Hf on Ta's site in amorphous Ta2N, mean over sites; RPBE on r2SCAN geometries (remark: not checked against measurements; a learned potential made the glass; some hops don't start from their lowest state; sites were chosen for an easy hop of the host's atom); solute–vacancy binding energy for an adjacent Ta vacancy (positive = attraction): 0.50 eV; activation barrier for a jump into an adjacent vacant Ta site: 0.59 eV; excess activation energy of vacancy-mediated hopping over Ta's own (hop barrier difference less vacancy binding): -0.65 eV